First-principles data

V_O near an interface of HfO2/SiO2/Si(110), 0.3 Å into the amorphous SiO2 from interface 1, the upper (110) face of Si against SiO2, total charge 0, reaction: Si-Si + H2 → Si-H + H-Si by r2SCAN (remark: one path at one site in one model; not checked against measurements) => forward activation energy 1.17 eV, activation energy for the reverse reaction, Ea,r 2.34 eV, reaction energy (negative = exothermic) -1.17 eV
F_O defect in a-In-Zn-O (In/Zn = 1/2), O site, originally CN = 4 with r(Zn–O) = 1.95, 1.98 Å and r(In–O) = 2.17, 2.28 Å by HSE06 (remark: a learned potential made the glass; not checked against measurements; one site in one model) => reaction energy ΔE for V_O (charge 0) + ½F2 → filled site (charge +1) with EF at the conduction band minimum (negative if favourable) -4.81 eV, reaction energy ΔE for V_O (charge +2) + ½F2 → filled site (charge +1) with EF at the conduction band minimum (negative if favourable) -2.86 eV